| Crystal | Case | Functional | Remark | Average adatom–adatom binding energy per atom of the cluster, isolated-adatom reference (positive = attractive) [eV] | Energy required to detach a single atom from the cluster onto the bare surface as an isolated adatom [eV] | Energy per atom above the bulk-metal reference [eV] | Cohesive energy per atom of the adsorbed cluster, including its bonding to the surface, vs. free atoms (positive = bound) [eV] |
|---|---|---|---|---|---|---|---|
| adsorbed niobium cluster of 2 atoms on clean RuAl(110) | most favorable adsorption geometry found, cluster unreacted with the surface | RPBE | the same calculation in r2SCAN+rVV10 missed its lab check | -0.25 | -0.49 | 0.76 | 5.63 |